Calculated properties

Calculations on sulfur replacing arsenic (S_As) in AlAs (charge +1, atom: Al with 3 As at 2.44 Å and 1 S at 2.47 Å, 2.5 Å from the defect) with PBEsol ΔSCF on r2SCAN geometries (remark: such values missed their lab check, which had only other elements; one k-point can split like atoms by about 0.3 eV) yield an Al 2p core-level binding energy shift from the defect-free crystal of 0.83 eV.